Within r²SCAN, MgZn7O8 [P3m1] is found to have a bulk elastic modulus of 147 GPa.

Within r²SCAN, rhombohedral C₂V₃ [R3̄c, no. 167] is found to have a bulk elastic modulus of 274 GPa.

CuZnRhO4 [Imma] was studied in r²SCAN, where its bulk elastic modulus equals 188 GPa.

La3IrGa [P-1] was studied in r²SCAN, where its bulk elastic modulus equals 43 GPa.

orthorhombic AlAu₃ [Immm, no. 71] was studied in r²SCAN, where its bulk elastic modulus equals 135 GPa.

Within r²SCAN, triclinic Nb₃S₅ [P1, no. 1] is found to have a bulk elastic modulus of 90 GPa.

orthorhombic Al₅IrLaRh [Imm2, no. 44] was studied in r²SCAN, where its bulk elastic modulus equals 99 GPa.

Within r²SCAN, K2LaNb5O15 [P4/mbm] is found to have a bulk elastic modulus of 168 GPa.

monoclinic C₆ScTa₅ [C2/m, no. 12] was studied in r²SCAN, where its bulk elastic modulus equals 312 GPa.

orthorhombic AgCa₄Ga₃ [Pmm2, no. 25] was studied in r²SCAN, where its bulk elastic modulus equals 38 GPa.

Within r²SCAN+rVV10, monoclinic Co₂S₃V [P2₁/m, no. 11] is found to have a bulk elastic modulus of 39 GPa.

Within r²SCAN, tetragonal Al₃GaSr₂Zn₄ [P4̄m2, no. 115] is found to have a bulk elastic modulus of 58 GPa.

Within r²SCAN, tetragonal Ag₂Al₂Ca [I4/mmm, no. 139] is found to have a bulk elastic modulus of 69 GPa.

monoclinic AlLa₈Mg₂ [C2/m, no. 12] was studied in r²SCAN, where its bulk elastic modulus equals 32 GPa.

Ba4SnP4 [P42/nmc] was studied in r²SCAN+rVV10, where its bulk elastic modulus equals 43 GPa.

orthorhombic Ir₄RhV [Cmmm, no. 65] was studied in r²SCAN, where its bulk elastic modulus equals 340 GPa.